First-principles data

RPBE run on the C11b MoSi2(110) / 7 atomic planes of Ta-terminated rock-salt TaN(111) / C11b MoSi2(110) junction, listed from the bottom up, matched at 3:7:3 surface cells, strained by up to 3.3%, each crystal's close-packed rows turned from the last one's by 19° then 19° (remark: the same calculation in r2SCAN missed its lab check; an idealized interface; a lower structure may exist) finished: W_a, TaN/overlying MoSi2 interface = 4.15 J m-2
transition-state theory on optB88-vdW//r2SCAN+rVV10 run on bare Cu(111), reaction Hf(NEtMe)4 → C12H31HfN4* + H* (by C-H scission; Hf(NEtMe)4 = tetrakis(ethylmethylamido)hafnium) at a full inhibitor layer of ethanol (bound by EtOH → C2H5O* + ½ H2; 4.7 per nm²), less one molecule per cell,, 1.48 nm² cell, gas at 10 Pa (remark: not checked against measurements; a product has no bond to the surface, and might desorb; with estimated vibrations) finished: log k_b (base 10, backward reaction, s⁻¹) at 250 °C = 11.0
PBE0-D3(BJ)//ωB97X-D3(BJ) run on gaseous SiMe2(SiH3), name: dimethyl(silyl)silicon (remark: not checked against measurements) finished: first vertical ionization energy = 7.40 eV, adiabatic ionization energy = 6.57 eV, vertical electron affinity EA_v = 0.61 eV, adiabatic electron affinity (AEA) = 1.23 eV, vertical photodetachment energy of the anion = 1.82 eV
PBEsol run on Pca2₁ Hf0.5Zr0.5O2 with 6.25% Si on the cation sites, zero stress, single Hf15Zr15Si2O64 SQS, single domain, axis 1 ∥ long axis, axis 3 ∥ P (fluorite reference) (remark: not checked against measurements) finished: C11 = 291 GPa, C22 = 351 GPa, C33 = 361 GPa, C23 = 119 GPa, C13 = 88 GPa, C12 = 111 GPa
HSE06-D3(BJ)//r2SCAN+rVV10 run on low-cristobalite SiO2(101) carrying 4.9 single silanol (≡Si–OH) sites per nm², etch step (*O)2Si(OH)2 + HF(g) → (*O)SiF(OH)2 + *OH (HF breaking the Si-O back bond; once the site has reacted with 1 H2O), in-plane cell area of 1.63 nm² (remark: not checked against measurements) finished: E_ads of the reactant (negative if bound) = -0.63 eV, E_rxn (product minus isolated reactants) = -0.35 eV, ΔE_r for the best of the sites examined (separated reactants to product) = -0.54 eV
HSE06 on r2SCAN geometries (VASP) run on GaP [F-43m], Ge on Ga's site at the antiphase boundary on (110), after sliding sideways from the ideal structure, charge +1, relative to its site in the bulk (remark: not checked against measurements; the reference site may not be converged) finished: site energy at 0.9 Å from the fault center with 3 P and 1 Ga neighbors = -0.398 eV, relative energy of the site adjacent to 4 phosphorus atoms at a distance of 2.9 Å from the middle of the fault = 0.066 eV
r2SCAN run on Ga-Zn-O in the amorphous phase (Ga:Zn at. ratio 1:5), Zn atom (neighbours O at 1.89, 1.93, 1.94 and 2.02 Å; nearest metal Ga at 2.95 Å; 3.18 Å from the defect) at an O vacancy (charge +1; the missing O was bonded to 2 Ga and 1 Zn; nearest metals Ga at 1.4 Å, Ga at 1.7 Å, Zn at 2.6 Å, Zn at 3.1 Å and Zn at 3.2 Å) (remark: not checked against measurements; a learned potential made the glass; the structure isn't a minimum in HSE06; the isotropic part lacks core polarization; this form is never the stable one in HSE06) finished: ⁶⁷Zn isotropic hf coupling = -4.8 MHz, ⁶⁷Zn hyperfine principal value (smallest in magnitude) = -4.6 MHz, intermediate-magnitude ⁶⁷Zn A-tensor principal component = -4.8 MHz, zinc-67 principal hyperfine parameter A of largest magnitude = -5.0 MHz
rev-vdW-DF2//r2SCAN+rVV10 run on SiF4 adsorbed on amorphous Si3N4 with 4.3 NH2 and 4.3 NH per nm², coverage 0.86 per nm², reacted: split into SiF3 (on N) and F (on Si), 1 Si-F bond opened (remark: not checked against measurements; one small patch, and a learned potential made the glass; the surface is metastable, as it has a lower form; other products may be lower) finished: adsorption energy of the reacted state relative to the gas-phase molecule (negative if exothermic) = -1.11 eV